First-principles data

formula, space group, theory, remark, maximum zone-center phonon frequency (no LO-TO splitting) [cm⁻¹]
tetragonal lutetium tantalate (LuTaO4), I-4m2, DFT (PBEsol), without LO-TO splitting, 707